First-principles data

formula, case, theory, remark, "adsorbate-induced work-function shift, Δφ [eV]"
SF6 adsorbed on bare Al(111), "coverage 0.91 per nm², intact", r2SCAN+rVV10, "at best metastable, as a reacted form is lower in r2SCAN+rVV10", -0.05